DFT results

WC run on orthorhombic Mg2PdPtSi4Sr2 (space group No. 21) finished: electronic density of states near the Fermi level (within about 0.2 eV) = 0.332 states/eV per atom